DFT results

1. CaCmV2O6 in Pc: r²SCAN+U size of the spin moment μS per curium atom with spin-orbit interaction included 6.21 Bohr magnetons, net spin moment μS from a spin-orbit calculation 3.83 μB per formula unit
2. Tl3PrTm2Se6 in C2/m: r²SCAN+rVV10 (remark: 4f levels left out) theoretical smallest valence-to-conduction band separation at the same k-point 1.72 eV, theoretical Eg (with SOC) 1.35 eV, theoretical minimum direct band gap with spin-orbit coupling 1.57 eV
3. V3GaAl in C2/m: r2SCAN bulk modulus B 119 GPa
4. Mn3Te2Se2 in C2/m: r2SCAN d(log moment)/d(log volume) 0.39, bulk modulus −V(∂P/∂V) 45.8 GPa
5. InF in P4/nmm: r²SCAN+rVV10 density of electronic states at εF 0.076 per eV per atom
6. Rb2NbS3 in P-1: r²SCAN+rVV10 main component Vzz of the EFG tensor at Nb -8.95 ×10²¹ V/m², Nb quadrupolar asymmetry parameter ηQ 0.58, Nb quadrupolar coupling magnitude 69.3 MHz, highest Nb NQR frequency 11.2 MHz
7. Ti2MoAu2 in Cmmm: r2SCAN absorption cross section per unit volume of a small sphere in water from 400 to 700 nm 11 μm²/μm³, absorption cross section per unit volume of a small sphere in water from 700 to 1350 nm 3.9 μm²/μm³
8. RuSbP in P2_1/c: r2SCAN main component Vzz of the EFG tensor at Ru 2.40 ×10²¹ V/m², Ru quadrupolar asymmetry parameter ηQ 0.85, Ru quadrupolar coupling magnitude 26.7 MHz, highest Ru NQR frequency 7.22 MHz, main component Vzz of the EFG tensor at Sb 21.9 ×10²¹ V/m², Sb quadrupolar asymmetry parameter ηQ 0.81
9. K3Tl3HgBr8 in R-3m: r²SCAN+rVV10 avg. Bader charge (K) 0.84 e, avg. Bader charge (Tl) 0.68 e, avg. Bader charge (Hg) 0.79 e, avg. Bader charge (Br) -0.67 e
10. Y2Au2Zn15 in R-3m: r2SCAN 11 component of the elastic stiffness tensor in Voigt notation 174 GPa, 12 component of the elastic stiffness tensor in Voigt notation 68.2 GPa, 13 component of the elastic stiffness tensor in Voigt notation 60.4 GPa, 33 component of the elastic stiffness tensor in Voigt notation 177 GPa, 44 component of the elastic stiffness tensor in Voigt notation 39.3 GPa, 14 component of the elastic stiffness tensor in Voigt notation -4.2 GPa
11. Cs2CeAg2S4 in C2/m: r²SCAN+rVV10 shifted to the HSE06 gap theoretical offset of the absorption onset above the band gap 0.29 eV, direct-transition absorption onset at α = 10 × 10⁴ cm⁻¹ 2.29 eV, absorption coefficient at 589 nm from direct transitions 5.2 per μm, ideal PCE at 0.5 μm absorber thickness (direct transitions only) 19.8 %
12. RaB2H6 in R3m: r²SCAN+rVV10 shifted to the HSE06 gap static index of refraction (electronic only) 1.78, ion-clamped dielectric constant 3.17, n at 589 nm 1.81, long-wavelength refractive-index anisotropy 0.027, birefringence at a wavelength of 589 nm 0.026, νd 37